Q: What does MACE-MPA-0 (machine-learned potential) give for trigonal PtNiAl$_3$ intermetallic (space group P3m1) ([1$\bar{1}$00] axis strained uniaxially by -0.8%)?
A: The energy relative to the unstrained structure is 0.535 meV atom⁻¹ and the uniaxial stress (+ tensile, − compressive) is -1.422 GPa.

Q: What does PBE+D3(BJ) give for hexagonal tungsten niobium sulfide WNb$_3$S$_8$ (space group P$\bar{6}$m2) ((0001) in-plane biaxial strain of +1%)?
A: The energy relative to the unstrained structure is 2.548 meV atom⁻¹ and the average in-plane stress (tensile positive) is 2.455 GPa.

Q: What does SevenNet-l3i5 (machine-learned potential) give for LaIr2 (space group Fd-3m) (+2.4% uniaxial strain along [110], other dimensions held)?
A: The energy relative to the unstrained structure is 7.868 meV atom⁻¹ and the uniaxial stress (+ tensile, − compressive) is 5.243 GPa.

Q: What does PBE+D3 give for alpha-quartz silica (space group P3$_2$21) ([0001] axis strained uniaxially by -3.6%)?
A: The energy relative to the unstrained structure is 5.547 meV atom⁻¹ and the uniaxial stress (+ tensile, − compressive) is -3.918 GPa.

Task: estimate the LDA result for a sheet of MoSeTe (+1.2% biaxial strain in its plane).
Answer: energy relative to the unstrained structure 3.311 meV atom⁻¹ and mean in-plane 2D stress (positive = tensile) 1.494 N/m

Task: estimate the PET-OMat-S (machine-learned potential) result for orthorhombic Hg$_3$Cd$_2$Se$_2$Te$_3$ (space group Imm2) (+3% (001) biaxial strain, out-of-plane dimension fixed).
Answer: energy relative to the unstrained structure 13.95 meV atom⁻¹ and average in-plane stress (tensile positive) 2.031 GPa

Task: estimate the SevenNet-0 (machine-learned potential) result for rhombohedral zirconium oxide Zr$_3$O (space group R32) (uniaxially strained by -3% along [11$\bar{2}$0], zero transverse strain).
Answer: energy relative to the unstrained structure 7.405 meV atom⁻¹ and uniaxial stress (+ tensile, − compressive) -4.665 GPa

Task: estimate the PBE result for SnSiO4 (space group F222) (-3% biaxial strain in the (001) plane).
Answer: energy relative to the unstrained structure 6.884 meV atom⁻¹ and average in-plane stress (tensile positive) -1.955 GPa